TaN in P-6m2, Ga diffusion via vacancies, replacing nitrogen, with a nitrogen-site vacancy as its partner by r²SCAN → Bader charge on Ga at the saddle point -0.89 e, Ga magnetic moment at the saddle point 0.04 μB, saddle-point relaxation volume 15.1 Å^3, shortest Ga–Ta separation in the transition-state geometry 2.32 Å, shortest Ga–N separation in the transition-state geometry 2.96 Å
β-Si3N4(0001) with 6.0 NH2 and 6.0 NH per nm², etch step (*N)2(*NH)SiF + HBr(g) → (*N)2SiBrF···*NH2 (HBr adding across the Si-N back bond (to *NH)), 1.50 nm² cell by ωB97M-V//r²SCAN+rVV10 (remark: not checked against measurements; a proton is already shared or passed in the adsorbed state) → E_ads before reaction (negative = bound) -1.14 eV